NiSn2 (space group Fm-3m) by MS2 (remark: doubtful) -> average v_F 8.555 10⁵ m/s
Sc2RuCo (space group Fm-3m) by SOGGA11 -> average v_F 4.667 10⁵ m/s, isotropically averaged Drude plasma energy 5.677 eV, (ρλ)_avg over directions 9.134 10⁻¹⁶ Ω m²
GaPd2Mg (space group P4/mmm) by r²SCAN+rVV10 (remark: doubtful) -> average v_F 7.932 10⁵ m/s
Cu2Ag (space group I4/mmm) by DFT-HSE06 (remark: doubtful) -> average v_F 12.12 10⁵ m/s
SnAl3 (space group Pm-3m) by r²SCAN+D3(BJ) (remark: doubtful) -> average v_F 11.14 10⁵ m/s
L12 Pd3Ti (space group Pm-3m), +0.75% biaxial strain in the (111) plane by DFT-r2SCAN -> average v_F 2.229 10⁵ m/s, strain energy 1.983 meV/atom, average in-plane normal stress (+ tensile, − compressive) 2.828 GPa
Li2PtCa (space group P4/mmm) by r²SCAN+SOC (remark: doubtful) -> average v_F 5.042 10⁵ m/s
CuAgBa2 (space group P4/mmm) by DFT-PBEsol (remark: doubtful) -> average v_F 3.923 10⁵ m/s
TaNb2Al (space group P4/mmm) by DFT-PBEsol (remark: doubtful) -> average v_F 3.282 10⁵ m/s
HfGe (space group Cmcm) by TM (remark: doubtful) -> average v_F 4.629 10⁵ m/s
GaPtCaBa (space group R3m) by DFT-r2SCAN (remark: doubtful) -> average v_F 3.329 10⁵ m/s
L12 Cu3Pd by DFT (LDA) (remark: doubtful) -> average v_F 6.264 10⁵ m/s
AgPdEr2 (space group P4/mmm) by DFT-PBEsol (remark: doubtful) -> average v_F 0.994 10⁵ m/s
VRh2Pt (space group P4/mmm) by DFT-HSE06 -> average v_F 4.573 10⁵ m/s
SnAuSb (space group F-43m) by rSCAN -> average v_F 6.489 10⁵ m/s
CuAuNi2 (space group Cmmm) by WC (remark: doubtful) -> average v_F 2.359 10⁵ m/s
W2MoTa (space group Fm-3m) by rSCAN -> average v_F 8.032 10⁵ m/s
RuPt3 (space group Pmmm) by rSCAN (remark: doubtful) -> average v_F 3.441 10⁵ m/s
Sr2Ag (space group I4/mmm) by DFT-PBEsol -> average v_F 4.035 10⁵ m/s, isotropically averaged Drude plasma energy 4.044 eV, Drude plasma frequency for light polarized in the basal plane 3.921 eV, Drude ħω_p (c-axis component) 4.280 eV, (ρλ)_avg over directions 16.29 10⁻¹⁶ Ω m², ρ_0λ within the basal plane 16.36 10⁻¹⁶ Ω m²
CaLaNi (space group I4mm) by DFT-r2SCAN (remark: doubtful) -> average v_F 2.901 10⁵ m/s
AlPt3 (space group P-6m2), on the lattice of Au3Al by WC (remark: doubtful) -> average v_F 5.472 10⁵ m/s
Pt2YCa (space group P4/mmm), +1.5% uniaxial strain along [001] by MS0 (remark: doubtful) -> average v_F 6.921 10⁵ m/s
AgCaSr2 (space group P4mm) by r²SCAN+rVV10 (remark: doubtful) -> average v_F 3.408 10⁵ m/s
Ir2InPb (space group P4/mmm), on the lattice of Ir2InGa by MS-PBEl (remark: doubtful) -> average v_F 8.351 10⁵ m/s